Ag₄Mg₅Zn (space group P4/mmm, no. 123) / PBEsol / average volume per atom 17.6 A^3/atom
GePdTi (space group P-6m2, no. 187), (11-20) facet, d_slab = 6.4 Å / r2SCAN / density of states N(E) averaged over approximately EF ± 0.2 eV 0.706 states/eV per atom
As₃SiTi₂ (space group P-4m2, no. 115), neutral v_{Si} center, pure-element reservoirs, 24-atom supercell / PBEsol / formation energy 0.12 eV
Ni₃Ta₂ (space group P4/nmm, no. 129), (100) facet, d_slab = 9.4 Å / HSE06 / electron work function 4.22 eV
ZrTeSe4 (space group P2/m), sheet, 2 layers / LDA / calculated minimum direct band gap 0.930 eV
Be₂Cd₂S₇Zn₃ (space group Cm, no. 8), In_{Cd} center (site 2 of 2), substituted fraction x = 1/6 / PET-OMat-S (machine-learned potential) / energy of substitution 0.75 eV
AlCTa₂ MAX phase, Ir_{Ta} center, substituted fraction x = 1/16 / r2SCAN / lattice parameter a 3.080 angstrom / c-axis lattice parameter 13.82 angstrom / average of the 3 shortest interatomic distances from the doping site 2.288 angstrom / ΔV_atom/V_atom -0.671 %
Br₂FY, I_{Br} center in a sheet, substituted fraction x = 1/18 / HSEsol / electron affinity χ 3.36 eV
SbSc₅Te₅ (space group P-1, no. 2), neutral Te_{Sc} center (site 2 of 3), pure-element reservoirs, 33-atom supercell / PBEsol / formation energy 3.13 eV
Pb₂SeSn₂Te₃ (space group P1, no. 1), neutral v_{Te} center (site 1 of 3), 32-site supercell / HSE06 / calculated widest band gap in the vicinity of the Fermi level 0.260 eV / calculated energy gap between occupied and unoccupied states 0.260 eV
VW2GeSi5 (space group I4mm) / HSE06 / density of states N(E) averaged over approximately EF ± 0.4 eV 0.203 states/eV per atom
Mg3Zr4 (space group P63/m), neutral Mg vacancy, 28-atom cell / optB88-vdW / density of states N(E) averaged over approximately EF ± 0.4 eV 0.982 states/eV per atom
HfSc₂Zn₆Zr₃ (space group I4mm, no. 107) / PBEsol / density of states N(E) averaged over approximately EF ± 0.4 eV 0.733 states/eV per atom / mixing enthalpy with respect to P4/mmm ScZr₂Zn₃ and P4/mmm ScHf₂Zn₃ -0.285 meV/atom
GeZr₂ (space group P4/nmm, no. 129), (100) facet, d_slab = 9.8 Å / BEEF-vdW / density of states N(E) averaged over approximately EF ± 0.2 eV 1.171 states/eV per atom
Ni₂W (space group P6/mmm, no. 191), (10-10) facet, d_slab = 10.5 Å / WC (remark: doubtful: it includes the strain energy of another functional's geometry) / surface energy σ 3.01 J/m^2
FeO₃Zn (space group R-3, no. 148), Cu_{Zn} center, substituted fraction x = 1/8 / PBEsol / density of states N(E) averaged over approximately EF ± 0.4 eV 0.526 states/eV per atom / spin polarisation of the electronic states near the Fermi level -87.01 % / cell spin magnetic moment 17 Bohr magnetons / largest local spin magnetic moment μ_spin 1.645 Bohr magnetons
GaNiPdTi (space group F-43m, no. 216) / SevenNet-0 (machine-learned potential) / average volume per atom 14.1 A^3/atom
Mg₃SSe₂ (space group Cc, no. 9), (010) facet, d_slab = 12.4 Å / PBEsol / electron affinity χ 3.44 eV
Ga₂LaPdPt (space group P4/nmm, no. 129), (100) facet, d_slab = 8.6 Å / r²SCAN+SOC / density of states N(E) averaged over approximately EF ± 0.2 eV 0.626 states/eV per atom
Au₆InSc₈Sn (space group C2/m, no. 12) / r2SCAN / average volume per atom 20.3 A^3/atom
Ag₂Br₆Ru, sheet / WC / electron work function 5.95 eV
SrLa2ZrO6 (space group R3), Ti substituting for Zr, 1 in 4 / PBEsol / energy of substitution 1.13 eV
C₂PSnTi₄ (space group P-6m2, no. 187), (11-20) facet, d_slab = 7.9 Å / PBEsol / surface energy σ 2.42 J/m^2
ScCo (space group Pm-3m), (110) surface, 6.5 Å film / r²SCAN+rVV10 (remark: doubtful) / net magnetic moment μ 0.36 Bohr magnetons per atom